Simulation summary

When HfRh6Ti [#123] (+2.4% biaxial strain parallel to (001)) is calculated with PBEsol, the mean density of states in a window of roughly ±0.2 eV centred on EF is 0.969 states/eV per atom, the E(ε) − E(0) is 18.02 meV per atom and the average in-plane stress (tensile positive) is 7.909 GPa.